| Crystal | System | Method | Remark | Static k value perpendicular to the c-axis at fixed strain | c-axis static dielectric constant, strain-clamped |
|---|---|---|---|---|---|
| wurtzite ZnO alloyed with Cd at 25% of the cation sites | (0001) growth plane, -3% biaxial strain, disorder represented by a single quasi-random Zn₃₆Cd₁₂O₄₈ supercell | DFT-r2SCAN | not checked against measurements | 9.46 | 10.10 |
| wurtzite GaN co-doped with Li (8.33% of cation sites) and Zr (16.7% of cation sites) | fully relaxed, single Ga₃₆Zr₈Li₄N₄₈ SQS | DFT-HSE06 | not checked against measurements | 10.66 | 13.06 |
| wurtzite ZnO alloyed with Cd at 8.33% of the cation sites | (0001) growth plane, -2% biaxial strain, disorder represented by a single quasi-random Zn₄₄Cd₄O₄₈ supercell | DFT-r2SCAN | not checked against measurements | 8.84 | 9.57 |